compound	symmetry	experiment	method	ΔHf [eV atom⁻¹]
Zr2Al2S2F7	I4/mmm	-	r²SCAN	-3.26
V4CrAl4Ga2SiO24	P1	-	r²SCAN	-2.61
Nb2CuZn2Al	Cmcm	-	r²SCAN	-0.29
SnCdCu2Te3Se	Cm	-	r2SCAN+rVV10	-0.28
RuSiAsP	Pnma	-	r²SCAN	-0.37
V2TiTe3	P6_322	-	r2SCAN+D4	-0.67
Zr8GeSi7	C2	-	r²SCAN	-0.96
W3HfNiO12	Pna2_1	-	HSE06	-2.33
Ag2Pt	Immm	-	r2SCAN+rVV10	-0.01
Au2CoFe6	Immm	-	r²SCAN	0.04
AlY16Si11	P-4	-	LDA	-0.74
Bi2GaZr2Sb	P-4m2	-	r²SCAN	-0.49
rock-salt stannous selenide	Fm-3m	SnSe (Pnma): formation enthalpy -88.7 kJ/mol (298.15 K)	r2SCAN+rVV10	-0.44
AlZnNi6	Fm-3m	-	r²SCAN	-0.26
HfScLi2N3	P2_1/m	-	r²SCAN	-1.59
Ga2InS4	Imm2	-	r2SCAN+rVV10	-0.76